BaInSb (Pnma, No. 62) was studied in r2SCAN+rVV10, where its net moment equals 0.0 μB/atom. Within GGA-PBEsol, Pt₅Ge₂ (C2/c, No. 15) is found to have a net moment of 0.0 μB/atom. Within B3LYP, scheelite-type yttrium orthovanadate is found to have a net moment of 0.0 μB/atom. SrRh₄Zn₈ (I4/mmm, No. 139) was studied in r²SCAN, where its net moment equals 0.0 μB/atom. Within r2SCAN+rVV10, Gd₂Ni₃Si (P6₃/mmc, No. 194) (remark: the magnetic order is undecided) is found to have a net moment of 0.0 μB/atom. Within r2SCAN+rVV10, TiCrC₂ (P6₃/mmc, No. 194) (remark: the magnetic order is undecided) is found to have a net moment of 0.0 μB/atom. Within r²SCAN, Li₁₅Pb₄ (I4̄3d, No. 220) is found to have a net moment of 0.0 μB/atom. Within r²SCAN, HfNbC (Imma, No. 74) is found to have a net moment of 0.0 μB/atom. Within r²SCAN, Ti₅C₄O (R3̄m, No. 166) is found to have a net moment of 0.0 μB/atom. Pd₅Te₇ (C2/m, No. 12) was studied in r²SCAN, where its net moment equals 0.0 μB/atom. Within r²SCAN, Cs₂PbO₂ (P1̄, No. 2) is found to have a net moment of 0.0 μB/atom. Hf2NiAl3 (R-3m) was studied in r²SCAN, where its net moment equals 0.0 μB/atom. SrYF₅ (C2/c, No. 15) was studied in r2SCAN+rVV10, where its net moment equals 0.0 μB/atom. Within r2SCAN+rVV10, MoAl₃₁Bi₁₆P₁₆ (C2, No. 5) (remark: the magnetic order is undecided) is found to have a net moment of 0.0 μB/atom. MnZn₁₅ (P6̄m2, No. 187) was studied in r²SCAN, where its net moment equals 0.2 μB/atom. Within HSE06+D3, Ag₂HgSnS₄ (I4̄2m, No. 121) is found to have a net moment of 0.0 μB/atom. β-lithium arsenate was studied in r²SCAN, where its net moment equals 0.0 μB/atom. Ba₈TiW₁₆O₅₁(TeO₃)₇ (Cm, No. 8) was studied in r²SCAN, where its net moment equals 0.0 μB/atom. Ti₅Sn₂C₃ (R3̄m, No. 166) was studied in r2SCAN+rVV10, where its net moment equals 0.0 μB/atom. NaIn3As2Se2 (P-4m2) was studied in r2SCAN+rVV10, where its net moment equals 0.0 μB/atom. LaCu₃Ru₄O₁₂ (Im3̄, No. 204) was studied in GGA-PBEsol (remark: the magnetic order is undecided), where its net moment equals 0.1 μB/atom. Within r²SCAN, LuCuS₂ (P3m1, No. 156) is found to have a net moment of 0.0 μB/atom. Within rev-vdW-DF2, HfZr₇Mo₁₆O₆₄ (C2/m, No. 12) is found to have a net moment of 0.0 μB/atom. Within r²SCAN, Re₂Si (I4/mmm, No. 139) is found to have a net moment of 0.0 μB/atom.